| Compound | Case | Theory | Remark | Result |
|---|---|---|---|---|
| the aqueous cleavage of the Si-N bond of Si(NH2)3-NHBH2 (a cluster model of SiBN) by acid hydrolysis with H3O⁺ | 3 further explicit waters, etchant at 1 mol/L, an alternative to the lowest path found, associative path | ωB97M-V/C-PCM//B3LYP-D4 | this method missed its lab check; ωB97M-V's Si-N barriers are far below those from measured etch rates | activation free energy at 25 °C (largest rise from the reactants or any earlier minimum) 136.3 kJ mol⁻¹ |
| the aqueous cleavage of the Si-Si bond of SiH2(OH)-SiH2OH (a cluster model of silicon) by OH⁻ | 3 further explicit waters, etchant at 1 mol/L, an alternative to the lowest path found, associative path | ωB97M-V/SMD//B3LYP-D4 | this method missed its lab check | activation free energy at 25 °C (largest rise from the reactants or any earlier minimum) 49.4 kJ mol⁻¹ |
| cleavage of the Al–O bond by H2O2 (O–O bond retained) in water for the Al(OH)F(H2O)-OAl(OH)2(H2O) cluster model of Al2O3 | 3 additional explicit H₂O, etchant at 1 mol L⁻¹, path starting with binding of the new group at the metal center | PBE0-D3(BJ)/SMD//B3LYP-D4 | this method missed its lab check; the metal has fewer neighbors than in many solids, so may react far more easily than its film; the metal may hold too few waters; ωB97M-V's barriers on metals are below measured ones; forms with a further bridge, which can be much lower, were left out | activation free energy at 25 °C (largest rise from the reactants or any earlier minimum) 39.8 kJ mol⁻¹; log10(k_Eyring/s⁻¹) per bond at 25 °C with 1 mol/L etchant 5.8 |
| Ge–O bond cleavage in Ge(OH)3-OGe(OH)3 (a cluster model of GeO2) by HF2⁻ in aqueous solution | 3 additional explicit H₂O, etchant at 1 mol L⁻¹, associative reaction path | ωB97M-V/SMD//B3LYP-D4 | this method missed its lab check | activation free energy at 25 °C (largest rise from the reactants or any earlier minimum) 21.7 kJ mol⁻¹; log10(k_Eyring/s⁻¹) per bond at 25 °C with 1 mol/L etchant 9.0; Eyring log(k2/M⁻¹ s⁻¹) per bond at 25 °C and infinite dilution 9.5 |